Calculated properties

| Compound | Case | Functional | Remark | Result |
|---|---|---|---|---|
| monolayer WSe$_{2}$ capped with amorphous HfO$_{2}$ | O atom (bonded to 3 Hf at 1.99 to 2.18 Å; 3.2 Å from the defect's centre; 6.3 Å into the amorphous HfO2 from the other interface) at an O vacancy (charge +2; 6.4 Å into the amorphous HfO2 from the interface) in a stack | r2SCAN ΔSCF on HSE06+D3(BJ) geometries | atoms' shifts narrowly missed their lab check; one small model of the interface; includes a wider rearrangement of the stack; an unsure alignment; atoms move off their sites; the defect has rebonded away from its first site | O 1s BE shift (reference: mean peak position inside the amorphous HfO$_{2}$, defect absent) 0.50 eV |
| amorphous multicomponent oxide with In, Ga and Zn cations in a mole ratio of 1:3:6 | O atom (neighbours Ga at 1.87 Å (which has 4 O), Ga at 1.88 Å (4 O), Zn at 2.00 Å (4 O); 3.69 Å from the defect) at interstitial H (charge -1; as H on metal; nearest metals Zn at 1.7 Å, Ga at 1.9 Å, Ga at 2.8 Å, In at 2.8 Å and Zn at 2.9 Å) | r2SCAN ΔSCF | not checked against measurements; a learned potential made the glass; usually not the lowest form at this charge; without the cell's charged background, about 0.2 eV higher per unit of positive charge | XPS chemical shift ΔE$_{b}$ of the O 1s level relative to its mean in the defect-free film -0.17 eV |
| monoclinic HfO2(001) between Ti3AlC(001) electrodes | O atom (bonded to 1 Si at 1.67 Å and 2 Hf at 2.13 to 2.24 Å; bonded to the added Si; 4.4 Å into the monoclinic HfO2(001) from the electrode's outer plane) at Si on Hf's site (2.9 Å into the monoclinic HfO2(001) from the electrode's outer plane) in a stack | r2SCAN ΔSCF | atoms' shifts narrowly missed their lab check; one small model of the interface; the stack's own moments are left out | defect-induced shift in the O 1s binding energy of the same atom 1.18 eV |
| amorphous HfO$_{2}$/amorphous InGa$_{3}$Zn$_{2}$O$_{8}$ heterostructure | O atom (bonded to 1 H at 0.97 Å, 1 Zn at 2.00 Å, 1 In at 2.13 Å and 1 Hf at 2.37 Å; bonded to the added H; 0.1 Å into the amorphous InGa3Zn2O8 from the interface) at a Ga vacancy with added 3 H (charge +3; spin moment 1 μB; 2.4 Å into the amorphous InGa3Zn2O8 from the interface) in a stack | HSE06 ΔSCF | atoms' shifts narrowly missed their lab check; one small model of the interface; the mean of any spin-split line; includes a wider rearrangement of the stack; an unsure alignment; atoms move off their sites | O 1s BE shift (reference: mean peak position inside the amorphous InGa$_{3}$Zn$_{2}$O$_{8}$, defect absent) 2.04 eV |